Simulation summary

Within r2SCAN+rVV10, the reaction C6H6N* + H* → aniline at a full inhibitor layer of aniline (bound by aniline + OH* → C6H6N* + H2O; 2.3 per nm²) on monoclinic ZrO2(-111), hydroxylated (4.5 bridging OH per nm²) (1.33 nm² cell) is found to have a partial charge of the reacting Zr atom at the transition state from Bader analysis of 2.65 e, a partial charge of the reacting O atom at the transition state from Bader analysis of -1.30 e, a partial charge of the reacting H atom at the transition state from Bader analysis of 0.58 e and a partial charge of the reacting N atom at the transition state from Bader analysis of -1.27 e.